First-principles data

crystal & symmetry & functional & result \\
\hline
Na$_2$PbMgO$_4$ & P2/m, #10 & DFT (r2SCAN) & calculated smallest direct gap 2.01 eV; calculated E$_g$ (with SOC) 1.94 eV \\
BiB$_4$O$_6$(OH)$_3$ & P$\bar{1}$, #2 & r2SCAN+rVV10 shifted to the HSE06 gap & long-wavelength limit of the optical refractive index n$_∞$ 1.72; ion-clamped dielectric constant 2.94; real part of the complex refractive index at 589 nm 1.74; double refraction at long wavelengths 0.100; double refraction for 589 nm light 0.104; Abbe coefficient 47 \\